Within PBEsol on HSE06 geometries, an O vacancy (charge +2; 0.2 Å into the amorphous InGa3Zn2O8 from the interface; nearest its centre are O at 1.9 Å, O at 2.2 Å and Al at 2.2 Å) in a stack of a-Al$_{2}$O$_{3}$/a-InGa$_{3}$Zn$_{2}$O$_{8}$ stack (remark: atoms' shifts narrowly missed their lab check; one small model of the interface; includes a wider rearrangement of the stack) is found to have an initial-state ΔBE(O 1s) due to the defect (single atom, higher ΔBE of 2 site types 3.2 Å from defect center) of 0.66 eV, an initial-state ΔBE(O 1s) due to the defect (single atom, lower ΔBE of 2 site types 3.3 Å from defect center) of 0.25 eV, an initial-state ΔBE(O 1s) due to the defect (single atom, higher ΔBE of 2 site types 3.3 Å from defect center) of 0.79 eV, a Ga 2p ΔBE due to the defect (initial state, single atom, r = 3.3 Å from the defect centre) of 0.10 eV and a Zn 2p ΔBE due to the defect (initial state, single atom, r = 3.6 Å from the defect centre) of 0.52 eV.
La on Si's site (2.8 Å into the amorphous SiO2 from the electrode's outer plane; nearest its centre are La at 0.0 Å, O at 2.2 Å and O at 2.3 Å) in a stack of amorphous SiO$_{2}$ sandwiched between Ru(0001) electrodes with 1.1 additional O atoms/nm² was studied in PBEsol on r2SCAN geometries (remark: atoms' shifts narrowly missed their lab check; one small model of the interface), where its O 1s ΔBE due to the defect (initial state, single atom, r = 4.1 Å from the defect centre) equals 0.03 eV, its Si 2p ΔBE due to the defect (initial state, single atom, r = 4.1 Å from the defect centre) equals 0.03 eV, its initial-state ΔBE(O 1s) due to the defect (single atom, lower ΔBE of 2 site types 4.3 Å from defect center) equals -0.35 eV and its initial-state ΔBE(O 1s) due to the defect (single atom, higher ΔBE of 2 site types 4.3 Å from defect center) equals -0.26 eV.
A Ge dangling bond (backed by three O) (charge 0; spin moment 1 μB; 3.6 Å into the amorphous GeO2 from the interface; nearest its centre are Ge at 0.0 Å, O at 1.7 Å and O at 1.8 Å) in a stack of GeO2 on Ge(001) was studied in PBEsol on HSE06 geometries (remark: atoms' shifts narrowly missed their lab check; one small model of the interface), where its O 1s ΔBE due to the defect (initial state, single atom, r = 3.4 Å from the defect centre) equals 0.01 eV, its O 1s ΔBE due to the defect (initial state, single atom, r = 3.5 Å from the defect centre) equals 0.00 eV, its O 1s ΔBE due to the defect (initial state, single atom, r = 3.6 Å from the defect centre) equals 0.01 eV, its O 1s ΔBE due to the defect (initial state, single atom, r = 3.7 Å from the defect centre) equals 0.02 eV, its O 1s ΔBE due to the defect (initial state, single atom, r = 3.8 Å from the defect centre) equals -0.01 eV and its mean initial-state O 1s core-level shift (CLS) in binding energy due to the defect for 3 atoms at 3.9 Å from its centre equals 0.01 eV.
Interstitial O (charge -2; 3.2 Å into the amorphous ZrO2 from the SiO2/ZrO2 interface nearest the channel's lower face; nearest its centre are O at 0.0 Å, Zr at 2.0 Å and Zr at 2.2 Å) in a stack of ZrO$_{2}$-on-SiO$_{2}$ dielectric stack on the (001) surface of silicon was studied in PBEsol on HSE06 geometries (remark: atoms' shifts narrowly missed their lab check; one small model of the interface; includes a wider rearrangement of the stack), where its O 1s ΔBE due to the defect (initial state, single atom, r = 2.7 Å from the defect centre) equals 0.13 eV, its O 1s ΔBE due to the defect (initial state, single atom, r = 3.0 Å from the defect centre) equals 0.02 eV, its Zr 3d ΔBE due to the defect (initial state, single atom, r = 3.0 Å from the defect centre) equals -0.05 eV, its initial-state ΔBE(O 1s) due to the defect (single atom, lower ΔBE of 2 site types 3.1 Å from defect center) equals 0.10 eV, its initial-state ΔBE(O 1s) due to the defect (single atom, higher ΔBE of 2 site types 3.1 Å from defect center) equals 0.16 eV and its O 1s ΔBE due to the defect (initial state, single atom, r = 3.2 Å from the defect centre) equals -0.07 eV.
Within PBEsol on HSE06 geometries, a Ga vacancy with added H (charge 0; 1.3 Å into the amorphous InGaZnO4 from the interface; nearest its centre are O at 0.9 Å, H at 1.1 Å and In at 1.6 Å) in a stack of model 2 of an amorphous SiO$_{2}$ film on amorphous InGaZnO$_{4}$ (remark: atoms' shifts narrowly missed their lab check; one small model of the interface; includes a wider rearrangement of the stack; atoms move off their sites) is found to have an O 1s ΔBE due to the defect (initial state, single atom, r = 0.9 Å from the defect centre) of 0.07 eV, an In 3d ΔBE due to the defect (initial state, single atom, r = 1.6 Å from the defect centre) of -0.55 eV, an O 1s ΔBE due to the defect (initial state, single atom, r = 2.4 Å from the defect centre) of 0.39 eV, an O 1s ΔBE due to the defect (initial state, single atom, r = 2.5 Å from the defect centre) of -0.06 eV, an O 1s ΔBE due to the defect (initial state, single atom, r = 2.6 Å from the defect centre) of 0.06 eV and an initial-state ΔBE(Zn 2p) due to the defect (single atom, lower ΔBE of 2 site types 2.9 Å from defect center) of -0.61 eV.
Interstitial H (charge +1; 5.6 Å into the amorphous HfO2 from the interface; nearest its centre are H at 0.0 Å, O at 1.0 Å and O at 1.8 Å) in a stack of a-HfO$_{2}$/a-In$_{3}$GaZn$_{2}$O$_{8}$ stack was studied in PBEsol on HSE06 geometries (remark: atoms' shifts narrowly missed their lab check; one small model of the interface), where its O 1s ΔBE due to the defect (initial state, single atom, r = 2.8 Å from the defect centre) equals 0.16 eV, its O 1s ΔBE due to the defect (initial state, single atom, r = 2.9 Å from the defect centre) equals 0.19 eV, its Hf 4f ΔBE due to the defect (initial state, single atom, r = 3.0 Å from the defect centre) equals 0.27 eV, its O 1s ΔBE due to the defect (initial state, single atom, r = 3.0 Å from the defect centre) equals 0.13 eV, its Hf 4f ΔBE due to the defect (initial state, single atom, r = 3.1 Å from the defect centre) equals 0.22 eV and its O 1s ΔBE due to the defect (initial state, single atom, r = 3.1 Å from the defect centre) equals 0.21 eV.
An O vacancy (charge +2; 5.5 Å into the amorphous ZrO2 from the interface; nearest its centre are O at 2.1 Å, O at 2.2 Å and Zr at 2.2 Å) in a stack of a-ZrO$_{2}$/a-Al$_{2}$O$_{3}$ stack was studied in PBEsol on HSE06 geometries (remark: atoms' shifts narrowly missed their lab check; one small model of the interface; includes a wider rearrangement of the stack), where its O 1s ΔBE due to the defect (initial state, single atom, r = 2.1 Å from the defect centre) equals 0.48 eV, its O 1s ΔBE due to the defect (initial state, single atom, r = 2.2 Å from the defect centre) equals 0.32 eV, its Zr 3d ΔBE due to the defect (initial state, single atom, r = 2.2 Å from the defect centre) equals 0.08 eV, its initial-state ΔBE(O 1s) due to the defect (single atom, lower ΔBE of 2 site types 2.3 Å from defect center) equals 0.19 eV, its initial-state ΔBE(O 1s) due to the defect (single atom, higher ΔBE of 2 site types 2.3 Å from defect center) equals 0.53 eV and its Zr 3d ΔBE due to the defect (initial state, single atom, r = 2.3 Å from the defect centre) equals 0.30 eV.
A regular As-As bond with added F (charge -1; 0.2 Å into the In0.5Ga0.5As from the interface; nearest its centre are F at 2.2 Å, Ga at 3.1 Å and Al at 3.3 Å) in a stack of As-terminated In$_{0.5}$Ga$_{0.5}$As(001)/Al$_{2}$O$_{3}$ heterostructure was studied in PBEsol on HSE06 geometries (remark: atoms' shifts narrowly missed their lab check; one small model of the interface; the alloy is an ordered stand-in; the passivant doesn't stay bonded at the defect), where its O 1s ΔBE due to the defect (initial state, single atom, r = 4.0 Å from the defect centre) equals -0.38 eV, its As 3d ΔBE due to the defect (initial state, single atom, r = 4.1 Å from the defect centre) equals -0.42 eV, its O 1s ΔBE due to the defect (initial state, single atom, r = 4.2 Å from the defect centre) equals -1.02 eV, its Ga 2p ΔBE due to the defect (initial state, single atom, r = 4.3 Å from the defect centre) equals -0.21 eV, its Al 2p ΔBE due to the defect (initial state, single atom, r = 4.7 Å from the defect centre) equals -0.59 eV and its O 1s ΔBE due to the defect (initial state, single atom, r = 4.8 Å from the defect centre) equals -0.07 eV.